{"formula": "MnRu3", "sg": "Pm-3m, #221", "xc": "DFT (r2SCAN)", "calculated bandgap [eV]": 0.00}
{"formula": "AgZn2InS4", "sg": "I-42m, #121", "case": "(110) facet", "xc": "DFT (r2SCAN)", "surface formation energy [J/m²]": 0.49}